First-principles data

PET-MAD (a learned potential) predicts that B hopping along Si³⁺-O-Si⁴⁺ at a thick rough Si(001)/SiO2 interface, model C (across 12: Si-O-Si 135°) at -4.0% strain with charge +1 has a final-state energy relative to the initial state of the hop of -1.09 eV and an activation energy for migration of 1.50 eV.
PET-MAD (a learned potential) gives the O jump along Si(0)-Si(2+)-O in SiO2/Si(001) interface model B (entry 29, Si-Si distance 2.36 Å, Si-O-Si angle 143°) at a strain of +5.0% a final-state energy relative to the initial state of the hop of 5.20 eV and an activation energy for migration of 5.67 eV.
PET-MAD (a learned potential) predicts that Si diffusion via O–Si⁴⁺–O at the SiO2/Si(001) interface strained by +1.4% (model B, hop around site 20, ∠Si–O–Si = 149° and 144°) has a final-state energy relative to the initial state of the hop of 0.0831 eV and an activation energy for migration of 0.625 eV.
PET-MAD (a learned potential) predicts that Si(110)/SiO2 interfacial Te hop (path Si⁰-Si³⁺-O, model D, entry #49, r(Si-Si) = 2.41 Å, θ(Si-O-Si) = 145°) has a final-state energy relative to the initial state of the hop of 3.32 eV and an activation energy for migration of 3.78 eV.
r2SCAN (CP2K, relaxed, arrangements: 3, mesh: 4) gives the S jump along Si(0)-Si(II)-O in model B of the Si(001)–SiO2 interface strained by -1.5% (entry no. 55, Si-Si distance 2.36 Å, Si-O-Si angle 153°) a final-state energy relative to the initial state of the hop of 2.27 eV and an activation energy for migration of 3.07 eV.
PET-MAD (a learned potential) predicts that B hopping along O-Si⁴⁺-NH(for O) at a thick rough Si(001)/SiO2 interface, model C (around 25: Si-O-Si 136° and 142°) at -2.0% strain with charge +1 has a final-state energy relative to the initial state of the hop of -0.862 eV and an activation energy for migration of 2.02 eV.
HSE06 gives the N jump along Si(0)-Si(II)-O in model B of the Si(001)–SiO2 interface strained by -1.2% (entry no. 21, Si-Si distance 2.35 Å, Si-O-Si angle 142°) a final-state energy relative to the initial state of the hop of 3.80 eV and an activation energy for migration of 4.18 eV.
PET-MAD (a learned potential) predicts that O hopping along O-Ge(for Si⁴⁺)-O in amorphous SiO2 with an oxygen vacancy (around 6: Si-O-Si 118° and 123°) at -1.0% strain has a final-state energy relative to the initial state of the hop of -1.50 eV and an activation energy for migration of 0.891 eV.
PET-MAD (a learned potential) gives O hopping along Si²⁺-BH(for O)-Si⁴⁺ at a thick Si(001)/SiO2 interface, model F (across 25: Si-O-Si 159°) a final-state energy relative to the initial state of the hop of -0.369 eV and an activation energy for migration of 2.41 eV.
HSE06 (CP2K, on relaxed structures, mesh: 1) predicts that C hopping along Si⁰-Si³⁺-O at a Si(110)/SiO2 interface, model A (entry 62: Si-Si 2.34 Å, Si-O-Si 150°) at -3.5% strain has a final-state energy relative to the initial state of the hop of 3.61 eV and an activation energy for migration of 3.65 eV.
HSE06 predicts that P hopping along Si³⁺-S(for O)-Si⁴⁺ at a Si(001)/SiO2 interface, model B (across 10: Si-O-Si 138°) with charge +1 has a final-state energy relative to the initial state of the hop of 0.155 eV and an activation energy for migration of 0.418 eV.
r2SCAN (CP2K, on a learned potential's structure) predicts that Al hopping along Si⁰-Si²⁺-O at a rough Si(001)/SiO2 interface (entry 8: Si-Si 2.30 Å, Si-O-Si 132°) with charge +1 has a final-state energy relative to the initial state of the hop of -1.22 eV and an activation energy for migration of 0.758 eV.
PET-MAD (a learned potential) predicts that Li moving between two O atoms bonded to the same Si⁴⁺ at the Si(001)/SiO2 interface (model A, around site 12, with Si–O–Si angles of 136° and 139°) has a final-state energy relative to the initial state of the hop of -3.80 eV and an activation energy for migration of 0 eV.
r2SCAN (CP2K, on a learned potential's structure) gives the Si(110)/SiO2 interfacial Ge hop (model D, path CH2–Si⁴⁺–CH2 around site 6, CH2 in place of O, θ(Si–O–Si) = 127°, 123°) a final-state energy relative to the initial state of the hop of -0.987 eV and an activation energy for migration of 0.494 eV.
PET-MAD (a learned potential) predicts that Be hopping along Si⁰-Si²⁺-O at a Si(001)/SiO2 interface, model A (entry 3: Si-Si 2.40 Å, Si-O-Si 126°) has a final-state energy relative to the initial state of the hop of -1.54 eV and an activation energy for migration of 0.477 eV.
PET-MAD (a learned potential) gives Se migration along Si³⁺–O–Si⁴⁺ in model C of the Si(110)/SiO2 interface (across site 12, Si–O–Si bond angle 136°) a final-state energy relative to the initial state of the hop of -0.222 eV and an activation energy for migration of 0 eV.
PET-MAD (a learned potential) predicts that arsenic diffusion via Si⁰–Si²⁺–O at the +3.0% strained Si(110)/SiO2 interface (model A, entry 40, d(Si–Si) = 2.33 Å, ∠Si–O–Si = 145°) for charge q = +1 has a final-state energy relative to the initial state of the hop of 0.656 eV and an activation energy for migration of 1.74 eV.
PET-MAD (a learned potential) predicts that Sb migration along Si²⁺-O-Si³⁺ at a rough Si(001)/SiO2 interface under +6.0% strain (across site 30, Si-O-Si angle 171°) has a final-state energy relative to the initial state of the hop of 0.154 eV and an activation energy for migration of 1.25 eV.
PET-MAD (a learned potential) predicts that Ga migration along the Si⁰-Si³⁺-O path at a rough Si(001)/SiO2 interface under +0.4% strain (entry 1, Si-Si bond length 2.35 Å, Si-O-Si angle 115°) has a final-state energy relative to the initial state of the hop of 1.37 eV and an activation energy for migration of 1.41 eV.
PET-MAD (a learned potential) gives the Si hop via Si(0)–Ge_Si–O, with Ge in place of Si(III), at the (001) Si/SiO2 boundary (model A, entry no. 1: r_Si–Si = 2.39 Å, θ_Si–O–Si = 118°) a final-state energy relative to the initial state of the hop of -0.499 eV and an activation energy for migration of 0.966 eV.
HSE06 gives O hopping along CH2(for O)-Si⁴⁺-SiH2(for O) at a Si(001)/SiO2 interface, model B (around 30: Si-O-Si 153° and 157°) at -1.5% strain a final-state energy relative to the initial state of the hop of -1.87 eV and an activation energy for migration of 3.59 eV.
PET-MAD (a learned potential) predicts that P moving between two O atoms bonded to the same Si⁴⁺ at the Si(001)/SiO2 interface (model A, around site 21, with Si–O–Si angles of 144° and 139°) has a final-state energy relative to the initial state of the hop of 0.398 eV and an activation energy for migration of 2.39 eV.
PET-MAD (a learned potential) predicts that Ga hopping along S(for O)-Y(for Si⁴⁺)-O at a Si(110)/SiO2 interface, model C (around 1: Si-O-Si 123° and 144°) has a final-state energy relative to the initial state of the hop of -0.132 eV and an activation energy for migration of 0.807 eV.
HSE06 gives the oxygen diffusion step around site 10 (Si–O–Si = 134° and 118°) of (001)Si/SiO2 interface model A at a strain of +7.0%, following CH2–Si(IV)–CH2 with both CH2 units on O sites a final-state energy relative to the initial state of the hop of -0.396 eV and an activation energy for migration of 4.31 eV.